Computed values

Compound  Space group  measured  Method  Formation enthalpy [eV atom⁻¹]
Ta4BeSi3As4  Amm2, orthorhombic  -  r2SCAN  -0.50
ThHf2O6  C2/c  -  HSE06  -3.71
SrAg2SiS4  I222, orthorhombic  -  r2SCAN+rVV10  -1.03
B3AsO6  P212121, orthorhombic  -  r2SCAN+rVV10  -2.21
Bi3Al5O12  Ia-3d  -  r2SCAN+rVV10  -2.58
Y2BiO3Cl3  P21/m  -  PBE0  -2.62
Mg4Mo3O12  Pnma, orthorhombic  -  r2SCAN+U  -2.42
BaAl4  Imma  BaAl4 (I4/mmm): formation enthalpy = -28 kcal/mol (298 K)  r2SCAN  -0.06
TiCrIn5  Cmmm, orthorhombic  -  r2SCAN  -0.10
Fe14Pd44BeSi  Pm, monoclinic  -  r2SCAN  -0.18
PbMg23N16  P1, triclinic  -  r2SCANh  -0.81
YSc2In3Se6  P63/mcm  -  r2SCAN+rVV10  -1.41